Simulation summary

HSE06 predicts that the (110) face of Sc₃PdAg₂ (P4/mmm, #123) (9.4 Å slab) has a calculated band gap of 0.00 eV. r2SCAN gives the (100) face of ThFe₂Si₂ (I4/mmm, #139) (4.0 Å slab) (remark: doubtful) a work function of 4.16 eV. AM05 predicts that a substitutional Au impurity at the Cu site in NiCu₂Al₃ (P4/mmm, #123) (sublattice concentration 1/8) has a density of states within about 0.4 eV of the Fermi level of 0.237 states/eV per atom. PBEsol predicts that Al6P5As (C2) has a calculated band gap of 1.33 eV. HSE06 predicts that a (010) film of RbAg2Cl3 (about 8 Å thick (on the ordered crystal's own axes), with Cu for the outermost Ag) has an electron affinity of 3.07 eV. revTPSS predicts that the (112̄0) face of CsTlO₂ (R3̄m, #166) (5.3 Å slab) has a calculated band gap of 1.90 eV. HSE06 predicts that a neutral Nb vacancy in Ti2NbGe2 (P4/mbm) (40-atom cell, from the pure elements) (remark: doubtful: it includes the strain energy of another functional's geometry) has a formation energy of 3.41 eV. mBEEF gives A15 V₃Pd a calculated band gap of 0.00 eV. In the lab, it shows a band gap of 0 eV (A15, a metal, no gap). PBEsol gives Si substituting for Fe in bcc Fe (Im-3m) (1 in 32) a substitution energy of -1.43 eV. HSE12s predicts that Cs₂Ag₂CrTe₄ (C2/m, #12) has a volume of 33.0 Å³ per atom. HSE06 predicts that the (112̄0) face of ordered InP₀.₂₅As₀.₇₅ (R3̄m, #166) (7.9 Å slab) has a calculated band gap of 0.00 eV. PBEsol predicts that neutral N on the Ga site (site 2 of 3) in ordered In₀.₁₂₅Ga₀.₆₂₅Al₀.₂₅N (C222, #21) (pure-element reservoirs, 32-atom supercell) has a formation energy of 6.67 eV. LDA gives A15 Ti₃Au a density of states within about 0.4 eV of the Fermi level of 1.146 states/eV per atom. r2SCAN gives CoAg (P3m1, #156) a calculated band gap of 0.00 eV. OFR2 predicts that TiAl₃ (Fmmm, #69) has a density of states within about 0.4 eV of the Fermi level of 0.456 states/eV per atom. PBEsol gives a neutral vacancy on the O sublattice (4-fold site) in NaO₂Br (P2₁/c, #14) (pure-element reservoirs, 32-atom supercell) a formation energy of 0.29 eV.